Simulation summary

Task: estimate the LDA (VWN) result for Pt3Fe in Cmmm (+4.5% biaxial strain in the (001) plane, other dimensions held).
Answer: electronic density of states near the Fermi level (within about 0.2 eV) 1.137 states/eV per atom, electron spin polarization in an energy window around E_F -36.75 % and highest spin magnetic moment among all atomic sites 3.185 Bohr magnetons
Experimentally, unstrained Pt3Fe (Cu3Au type, Pm-3m) has an ordered moment of 3.3 μB (for Fe, atomically ordered, neutron diffraction).

Task: estimate the DFT (PBE) result for Pt5RuGe2Si in Pm.
Answer: density 14.86 g cm⁻³, average nearest-neighbour interatomic distance 2.444 Å, a 6.413 Å, b lattice parameter 3.759 Å, c 6.476 Å and lattice parameter β (conventional cell) 116.6 degrees

Q: What does MACE-MPA-0+D3(BJ) (machine-learned potential) give for Mg2ZnCl6 (magnesium zinc chloride) in C2/m (+2% (001) biaxial strain)?
A: The volume is 22.2 Å³/atom.

Q: What does revTPSS give for PbSeSnTe in P4/mmm (-1% (001) biaxial strain)?
A: The elastic strain energy is 2.575 meV/atom and the direction-averaged in-plane stress σ_ip (positive for tension) is -1.390 GPa.

Task: estimate the DFT (PBE) result for NiPtAsI in P3m1 (at 2 GPa).
Answer: electronic density of states near the Fermi level (within about 0.2 eV) 0.594 states/eV per atom and ⟨v_F⟩ 3.561 10⁵ m/s

Task: estimate the MACE-MPA-0 (machine-learned potential) result for TiNbVN3 (titanium niobium vanadium nitride) in Imm2 (remark: without LO-TO splitting).
Answer: highest-frequency Γ mode without LO–TO splitting 537 cm^-1

Task: estimate the DFT (PBEsol) result for Pb2Cd3S4Se in Imm2 (on the lattice of Pb2Zn3S4Se).
Answer: average nearest-neighbour interatomic distance 2.502 Å and avg. NN distance at the Cd site (4 neighbors) 2.431 Å

Q: What does r2SCAN meta-GGA give for SrAl2ZrO6 in R32 (remark: doubtful: it includes the strain energy of another functional's geometry)?
A: The formation energy is -3.34 eV atom⁻¹.

Q: What does AM05 give for intermetallic MnCoNi2 in Pmmm (+0.5% strain applied along the [001] axis)?
A: The electronic density of states near the Fermi level (within about 0.4 eV) is 1.288 states/eV per atom and the highest spin magnetic moment among all atomic sites is 2.842 Bohr magnetons.

Task: estimate the DFT (PBEsol) result for MnNiF4 (manganese nickel fluoride) in Cmmm.
Answer: highest spin magnetic moment among all atomic sites 4.423 Bohr magnetons

Q: What does HSE06@PBE give for O5SbTa in Pmma?
A: The calculated smallest valence-to-conduction band gap at the same k-point is 2.274 eV.

Task: estimate the PET-MAD-S 1.6 (machine-learned potential) result for intermetallic Na3Li3Bi2 in P3m1.
Answer: Hill-averaged shear modulus G_H 12.89 GPa, Young's modulus E in the Hill approximation 31.54 GPa, C11 41.92 GPa, C12 16.20 GPa, C13 1.48 GPa and C33 49.52 GPa